Simulation summary

formula	space group	system	theory	remark	result
CaCu5-type Co5Y	-	Cu_Co (6-fold site), 10% Cu substitution	DFT-PBEsol	-	density of states within about 0.4 eV of the Fermi level 1.330 states/eV per atom; spin polarisation near the Fermi level -63.06 %; net spin moment of the cell 11.85 μB; largest spin moment on one atom 1.442 μB
Co2Fe5Ni	I4/mmm	neutral Vac_Fe (next to 8 Fe), relative to the pure elements, supercell of 32 atoms	optPBE-vdW	doubtful: it includes the strain energy of another functional's geometry	formation energy 1.49 eV